DFT results

HSE06 ΔSCF gives an As atom (bonded to 1 H at 1.51 Å, 1 Al at 2.45 Å, 1 Ga at 2.53 Å and 1 In at 2.66 Å; bonded to the added H; 1.4 Å into the In0.5Ga0.5As from the interface) at a regular As-As bond with added 2 H (charge +2; 1.1 Å into the In0.5Ga0.5As from the interface) in a stack of overlayer of Al₂O₃ on (001)-oriented In₀.₅Ga₀.₅As terminated by arsenic atoms (remark: atoms' shifts narrowly missed their lab check; one small model of the interface; the alloy is an ordered stand-in; atoms move off their sites) an As 3d core-level shift (CLS) referenced to the same atom in the defect-free cell of 0.81 eV.
HSE06 ΔSCF on r2SCAN geometries gives the O_As–Hᵢ center in zinc-blende aluminium arsenide (charge 0, atom: As with 4 Al at 2.47 to 2.50 Å, 3.8 Å from the defect) (remark: such values missed their lab check; one k-point can split like atoms by about 0.3 eV) an As 3d core-level binding energy shift from the defect-free crystal of 0.12 eV.
PBEsol ΔSCF on r2SCAN geometries predicts that the Si_As–Si_As center in zinc-blende gallium monoarsenide (charge 0, atom: As with 4 Ga at 2.43 to 2.47 Å, 4.0 Å from the defect) (remark: such values missed their lab check; the ground state's spin is unsure; one k-point can split like atoms by about 0.3 eV; less sure, as charge may have moved towards the hole) has an As 3d core-level binding energy shift from the defect-free crystal of -0.21 eV.
r2SCAN ΔSCF predicts that the point defect Ta_Ga in CuAu-I ordered In₀.₅Ga₀.₅As (space group #115) (In and Ga in alternate (001) planes (the real alloy is mostly random), charge +2, atom: As with 1 Ta at 2.47 Å, 1 Ga at 2.56 Å and 2 In at 2.70 Å, 2.5 Å from the defect) (remark: such values missed their lab check; one k-point can split like atoms by about 0.3 eV) has an As 3d core-level binding energy shift from the defect-free crystal of 0.49 eV, an initial-state term of ΔEB(As 3d) (defective minus perfect crystal) of 0.49 eV and a core-hole screening component of the arsenic 3d XPS chemical shift vs. the defect-free crystal of 0.00 eV.
r2SCAN ΔSCF predicts that the Be_B–Hᵢ center in cubic boron monoarsenide (space group #216) (charge 0, atom: As with 1 H at 1.63 Å, 3 B at 2.06 to 2.07 Å and 1 Be at 2.44 Å, 1.6 Å from the defect) (remark: such values missed their lab check; one k-point can split like atoms by about 0.3 eV) has an As 3d core-level binding energy shift from the defect-free crystal of 0.41 eV, an initial-state term of ΔEB(As 3d) (defective minus perfect crystal) of 0.53 eV and a core-hole screening component of the arsenic 3d XPS chemical shift vs. the defect-free crystal of -0.12 eV.
PBEsol ΔSCF on HSE06 geometries predicts that an As atom (bonded to 1 Al at 2.43 Å and 3 Ga at 2.45 to 2.48 Å; 4.1 Å from the defect's centre; 4.9 Å into the Al0.25Ga0.75As from the interface) at Ga on As's site (charge -1; spin moment 1 μB; 4.9 Å into the Al0.25Ga0.75As from the interface) in a stack of fully strained Al₀.₂₅Ga₀.₇₅As on (001) GaAs (remark: atoms' shifts narrowly missed their lab check; one small model of the interface; the alloy is an ordered stand-in; the mean of any spin-split line; not converged with the cell's size) has an As 3d core-level shift (CLS) referenced to the same atom in the defect-free cell of -0.31 eV.
HSE06 ΔSCF gives an As atom (bonded to 2 Ga at 2.52 to 2.57 Å and 1 As at 2.53 Å; 0.0 Å from the defect's centre; 0.7 Å into the GaAs from the interface) at an As dangling bond (backed by two Ga and one As) (charge -1; 0.7 Å into the GaAs from the interface) in a stack of Al2O3 on As-terminated GaAs(001) (remark: atoms' shifts narrowly missed their lab check; one small model of the interface) an As 3d core-level shift relative to the mean binding energy inside defect-free GaAs of -0.03 eV.